DFT results

Task: estimate the r2SCAN+rVV10 result for zinc-doped BeO, hexagonal BN-like polymorph with planarity enforced, 25% cation-site doping (zero stress, one Be₃₆Zn₁₂O₄₈ special quasirandom structure (SQS)).
Answer: effective coordination number of beryllium 3.0, average bond distance of Be to its bonded neighbors 1.576 Å, effective coordination number of zinc 3.3, average bond distance of Zn to its bonded neighbors 1.883 Å, effective coordination number of oxygen 2.5 and average bond distance of O to its bonded neighbors 1.593 Å

Q: What does r2SCAN+rVV10 give for ZB BeO containing 16.7% magnesium (cation basis) (zero stress, one Be₄₀Mg₈O₄₈ special quasirandom structure (SQS))?
A: The effective coordination number of beryllium is 4.0, the average bond distance of Be to its bonded neighbors is 1.661 Å, the effective coordination number of magnesium is 4.0, the average bond distance of Mg to its bonded neighbors is 1.893 Å, the effective coordination number of oxygen is 3.7 and the average bond distance of O to its bonded neighbors is 1.676 Å.